Calculated properties

PBEsol run on Ag5Cu [P-3m1] finished: lowest optical phonon at the zone centre (negative if imaginary) = 40.57 cm⁻¹
r2SCAN run on MgAu3Zn4(010) slab [C2/m], thickness t = 7.3 Å finished: surface energy = 1.10 J/m2
r2SCAN run on BaSi2 [P6/mmm], K-on-Ba substitution (K_Ba), 1 in every 12 substituted finished: lattice constant a = 4.110 Å, lattice constant c = 5.142 Å, mean distance from the doped site to its 12 nearest neighbours = 3.518 Å, change in volume per atom = -0.439 %
optB88-vdW run on BaSr2Mg [P4mm] finished: density of states within about 0.4 eV of the Fermi level = 1.236 states/eV per atom
rVV10 run on ZrSn2Se6 [P-31m] (remark: doubtful: it relaxed to a cell whose proportions differ from the given one's by over 8%) finished: formation energy = -0.57 eV/atom
r2SCAN+rVV10 run on PtGaSi [P4/nmm] finished: volume = 16.5 Å³/atom
HSE06 run on Mg6S5Se [C2/m] finished: calculated smallest direct gap = 3.630 eV
r2SCAN+D3(BJ)-ATM run on SrZn2In [R3m], neutral Zn vacancy (V_Zn) (6-fold site), 32-atom supercell finished: density of states within about 0.4 eV of the Fermi level = 0.469 states/eV per atom
PBEsol run on B20 PdAl, W-on-Pd substitution (W_Pd), 1 in every 16 substituted finished: substitution energy = 3.47 eV
HISS run on Ni6ZnAl8 [R-3], neutral Ni on the Al site (Ni_Al) (6-fold site), 60-atom supercell finished: density of states within about 0.4 eV of the Fermi level = 0.270 states/eV per atom
vdW-DF-cx run on SrLaIr [P3m1], neutral Ir vacancy (V_Ir), 27-atom supercell finished: density of states within about 0.4 eV of the Fermi level = 0.593 states/eV per atom
LDA run on K2RuCl4Br2(101) slab [I4/mmm], thickness t = 11.4 Å finished: work function = 5.91 eV
HSE06+D3(BJ) run on Hf2TaSSe5 [Cm] finished: calculated band gap = 0.00 eV
r2SCAN run on TiO [P-62m], Ce-on-Ti substitution (Ce_Ti) (6-fold site), 5.56% Ce substitution (remark: doubtful: the average over energy may be far from the value at the Fermi level itself, and can even change the other way) finished: density of states within about 0.4 eV of the Fermi level = 0.324 states/eV per atom
PET-OMAD-S (machine-learned potential) run on TlIn3Cu2Cl4Br4 [Amm2] finished: bulk modulus = 33 GPa
PBEsol run on Sc3Ru2Ir, (10-10)-oriented slab, slab thickness ca. 8 Å, Miller indices {211} in the underlying cubic lattice, Co substitution at the outermost Ir positions finished: net magnetic moment = 0.06 μB/atom
r2SCAN+D3(BJ) run on HfZrN2 [Pmmn], neutral Zr vacancy, 32-atom cell finished: density of states within about 0.4 eV of the Fermi level = 0.257 states/eV per atom
TASK run on ZrTiS4, free-standing 2D crystal finished: ionization energy = 6.62 eV
HISS+SOC run on Cd4S3Te(010) slab [Cm], thickness t = 8.5 Å finished: calculated smallest direct gap = 2.796 eV
RS-DDH run on AlBN2 [R3m] finished: calculated widest gap near the Fermi level = 4.866 eV, calculated gap between filled and empty levels = 4.866 eV
PBEsol run on Ti3Cr2Si3 [P63/mcm], Nb substituting for Ti, 1 in 12 finished: density of states within about 0.4 eV of the Fermi level = 0.808 states/eV per atom
HSE06 run on AcFBrI, S-on-F substitution (S_F) in a sheet, 1 in every 9 substituted (remark: doubtful) finished: ionization energy = 7.10 eV
HSE06 run on LiBaInCl6(11-20) slab [P312], thickness t = 13.1 Å finished: electron affinity = 3.70 eV
HSE03 run on Cs2SCl4Br2(101) slab [I4/mmm], thickness t = 11.9 Å finished: ionization energy = 6.43 eV
MACE-MPA-0 (machine-learned potential) run on MgCd2Te3 [Cc], Ag substituting for Cd (site 2 of 2), 1 in 12 finished: substitution energy = 0.55 eV
optPBE-vdW run on TbIr2Si2 [P4/nmm] finished: net magnetic moment = 1.19 μB/atom
r2SCAN run on AgCu2GaS4 [Pmn21] finished: lattice constant a = 7.612 Å, lattice constant b = 6.409 Å, lattice constant c = 6.317 Å
r2SCAN+D3(BJ)-ATM run on Rh2Pt7 [P-31m], neutral Rh vacancy (V_Rh), 27-atom supercell finished: density of states within about 0.4 eV of the Fermi level = 1.437 states/eV per atom
SevenNet-0 (machine-learned potential) run on Pu2ZnPd3 [R-3m] (remark: doubtful: it relaxed to a cell whose proportions differ from the given one's by over 8%) finished: formation energy = -0.27 eV/atom
HSE06 run on MgCd2ZnSe4(11-20) slab [P3m1], thickness t = 10.5 Å finished: calculated band gap = 2.64 eV
OFR2 run on VIr4Ga3 [C2/m], Cd-on-Ga substitution (Cd_Ga) (next to 8 Ir and 4 V), 1 in every 12 substituted (remark: doubtful: it includes the strain energy of another functional's geometry) finished: substitution energy = 1.57 eV
HSE06 run on HfZrTi3N5 [I4mm], neutral Ti vacancy (site 1 of 3), 50-atom cell finished: density of states within about 0.4 eV of the Fermi level = 0.287 states/eV per atom